DFT results

formula, system, theory, remark, result
amorphous In-Ga-Zn oxide (In:Ga:Zn = 2:3:1), "O atom (bonded to 1 In and 2 Ga; 3.06 Å from the defect) at an O vacancy (charge 0; the missing O was bonded to 2 Ga and 1 Zn; nearest metals Ga at 1.5 Å, Zn at 1.8 Å, In at 2.5 Å, Ga at 3.0 Å and Zn at 3.2 Å)", HSE06 on r2SCAN geometries, such values missed their lab check; a learned potential made the glass, ¹⁷O NMR quadrupolar coupling parameter C_Q 6.23 MHz
"amorphous mixed oxide of indium, gallium and zinc in the atomic proportions 2:1:3", "O atom (bonded to 2 In and 1 Zn at 1.97 to 2.10 Å), defect-free, quenched sample 3", LAK on r2SCAN geometries, such values missed their lab check; a learned potential made the glass, ¹⁷O NMR quadrupolar coupling parameter C_Q 4.05 MHz
amorphous In-Ga-O with In:Ga = 1:2, "O atom (bonded to 2 In and 2 Ga; to 1 In and 2 Ga without the defect; 3.80 Å from the defect) at interstitial H (charge -1; as a hydroxyl; nearest metals Ga at 2.5 Å, Ga at 2.6 Å, In at 2.6 Å, Ga at 2.8 Å and In at 2.8 Å)", HSE06 on r2SCAN geometries, "such values missed their lab check; a learned potential made the glass; metals trap two of the electrons, and in HSE06 such forms are almost never as stable as charge +1; includes a lasting rearrangement of the glass", ¹⁷O NMR quadrupolar coupling parameter C_Q -2.81 MHz
"amorphous mixed oxide of indium, gallium and zinc in the atomic proportions 1:3:6", "O atom (bonded to 2 In and 2 Zn at 2.08 to 2.14 Å), defect-free, quenched sample 6", LAK on r2SCAN geometries, such values missed their lab check; a learned potential made the glass, ¹⁷O NMR quadrupolar coupling parameter C_Q 3.10 MHz
amorphous Ga-Zn oxide (Ga:Zn = 1:2), "O atom (bonded to 2 Ga and 2 Zn; to 1 Ga and 2 Zn without the defect; 3.75 Å from the defect) at an O vacancy (charge +2; the missing O was bonded to 1 Ga and 2 Zn; nearest metals Ga at 1.9 Å, Zn at 2.6 Å, Zn at 3.0 Å, Ga at 3.0 Å and Zn at 3.6 Å)", HSE06 on r2SCAN geometries, such values missed their lab check; a learned potential made the glass, ¹⁷O NMR quadrupolar coupling parameter C_Q 3.02 MHz
amorphous Ga-Zn-O with Ga:Zn = 1:1, "O atom (bonded to 1 Ga and 2 Zn at 1.86 to 1.96 Å), defect-free, quenched sample 8", LAK on r2SCAN geometries, such values missed their lab check; a learned potential made the glass, ¹⁷O NMR quadrupolar coupling parameter C_Q 4.84 MHz
amorphous In-Zn-O with In:Zn = 2:1, "O atom (neighbours In at 2.10 Å (which has 5 O), In at 2.15 Å (3 O), In at 2.20 Å (6 O); 3.15 Å from the defect) at an O vacancy (charge 0; the missing O was bonded to 3 In; nearest metals In at 1.6 Å, In at 2.0 Å, In at 2.4 Å, Zn at 3.1 Å and In at 3.5 Å)", r2SCAN, such values missed their lab check; a learned potential made the glass, ¹⁷O NMR quadrupolar coupling parameter C_Q 5.43 MHz; η (EFG) 0.54
amorphous In-Ga-O with In:Ga = 2:1, "O atom (bonded to 3 In at 2.08 to 2.14 Å), defect-free, quenched sample 4", r2SCAN with semicore states, such values missed their lab check; a learned potential made the glass, ¹⁷O NMR quadrupolar coupling parameter C_Q 2.27 MHz
"amorphous mixed oxide of indium, gallium and zinc in the atomic proportions 1:1:2", "O atom (bonded to 2 In and 2 Zn; 3.26 Å from the defect) at an O vacancy (charge 0; the missing O was bonded to 2 In and 1 Ga; nearest metals Ga at 1.5 Å, In at 1.7 Å, In at 2.2 Å, Ga at 3.3 Å and Ga at 3.5 Å)", LAK on r2SCAN geometries, such values missed their lab check; a learned potential made the glass, ¹⁷O NMR quadrupolar coupling parameter C_Q 1.86 MHz
non-crystalline Ga₂O₃, "O atom (bonded to 3 Ga; 2.65 Å from the defect) at an O vacancy holding two H (charge +2; as one H on metal and a hydroxyl; the missing O was bonded to 3 Ga; nearest metals Ga at 1.8 Å, Ga at 1.9 Å, Ga at 2.3 Å, Ga at 3.0 Å and Ga at 3.7 Å)", HSE06 on r2SCAN geometries, such values missed their lab check; a learned potential made the glass, ¹⁷O NMR quadrupolar coupling parameter C_Q 7.06 MHz
"amorphous mixed oxide of indium, gallium and zinc in the atomic proportions 2:1:2", "O atom (bonded to 4 In at 2.19 to 2.41 Å), defect-free, quenched sample 5", r2SCAN with semicore states, such values missed their lab check; a learned potential made the glass, ¹⁷O NMR quadrupolar coupling parameter C_Q -2.61 MHz
amorphous Ga-Zn-O with Ga:Zn = 1:5, "O atom (bonded to 2 Ga and 1 Zn; to 1 Ga and 2 Zn without the defect; 3.87 Å from the defect) at interstitial H (charge -1; as a hydroxyl; nearest metals Zn at 2.4 Å, Zn at 2.6 Å, Zn at 2.7 Å, Zn at 2.7 Å and Zn at 2.7 Å)", HSE06 on r2SCAN geometries, "such values missed their lab check; a learned potential made the glass; metals trap two of the electrons, and in HSE06 such forms are almost never as stable as charge +1; includes a lasting rearrangement of the glass", ¹⁷O NMR quadrupolar coupling parameter C_Q 5.07 MHz
"amorphous mixed oxide of indium, gallium and zinc in the atomic proportions 10:1:1", "O atom (bonded to 1 In, 1 Ga and 1 Zn; 2.99 Å from the defect) at interstitial H (charge -1; as H on metal; nearest metals In at 1.7 Å, Zn at 2.2 Å, Ga at 3.0 Å, In at 3.1 Å and In at 3.5 Å)", r2SCAN, "such values missed their lab check; a learned potential made the glass; usually not the lowest form at this charge; includes a lasting rearrangement of the glass; the sign means little, as η is near 1", ¹⁷O NMR quadrupolar coupling parameter C_Q 4.68 MHz; η (EFG) 0.93
"amorphous mixed oxide of indium, gallium and zinc in the atomic proportions 4:1:1", "O atom (bonded to 2 Ga and 1 Zn; 2.48 Å from the defect) at an O vacancy with one H 4.2 Å away (charge -1; as H on metal; the missing O was bonded to 1 In and 2 Ga; the metals nearest to the vacant site are Zn at 1.7 Å, In at 1.8 Å, In at 2.3 Å, In at 2.4 Å and Ga at 3.5 Å)", HSE06 on r2SCAN geometries, "such values missed their lab check; a learned potential made the glass; metals trap two of the electrons, and in HSE06 such forms are almost never as stable as charge +1", ¹⁷O NMR quadrupolar coupling parameter C_Q 5.71 MHz
a-InGaZnO₄ (cooling rate 3 K/ps), "O atom (bonded to 1 In, 1 Ga and 1 Zn; 3.00 Å from the defect) at an O vacancy holding one H (charge -1; as H on metal; the missing O was bonded to 1 In, 1 Ga and 2 Zn; nearest metals Zn at 1.3 Å, Ga at 1.9 Å, Zn at 1.9 Å, In at 2.6 Å and Ga at 3.2 Å)", HSE06 on r2SCAN geometries, "such values missed their lab check; a learned potential made the glass; it may ionize in a larger cell; metals trap two of the electrons, and in HSE06 such forms are almost never as stable as charge +1", ¹⁷O NMR quadrupolar coupling parameter C_Q 3.89 MHz
non-crystalline In₂O₃, "O atom (bonded to 4 In; 2.90 Å from the defect) at interstitial H (charge -1; as a hydroxyl; nearest metals In at 2.6 Å, In at 2.7 Å, In at 2.7 Å, In at 2.7 Å and In at 2.9 Å)", LAK on r2SCAN geometries, "such values missed their lab check; a learned potential made the glass; it may ionize in a larger cell; metals trap two of the electrons, and in HSE06 such forms are almost never as stable as charge +1; the sign means little, as η is near 1", ¹⁷O NMR quadrupolar coupling parameter C_Q 1.96 MHz